Calculated properties

| Formula | Space group | System | Functional | Remark | Result |
|---|---|---|---|---|---|
| β-Si3N4 | P63/m | vacancy of N, charge -3, on the N site with 3 Si at 1.73 to 1.74 Å | r²SCAN | such values missed their lab check | initial-state N 1s binding-energy shift from the perfect crystal (mean over 2 atoms 2.8 Å from the defect's centre, the lower in value of 2 sorts there) -2.08 eV; initial-state N 1s binding-energy shift from the perfect crystal (mean over 2 atoms 2.8 Å from the defect's centre, the higher in value of 2 sorts there) -1.56 eV; initial-state N 1s binding-energy shift from the perfect crystal (mean over 3 atoms 2.9 Å from the defect's centre) -2.06 eV; initial-state N 1s binding-energy shift from the perfect crystal (mean over 2 atoms 3.0 Å from the defect's centre) -2.30 eV |
| wurtzite GaN | - | V_Ga defect, q = -3 | r²SCAN | such values missed their lab check | initial-state N 1s binding-energy shift from the perfect crystal (mean over 3 atoms 2.1 Å from the defect's centre) -2.59 eV; initial-state N 1s binding-energy shift from the perfect crystal (one atom 2.2 Å from the defect's centre) -2.55 eV |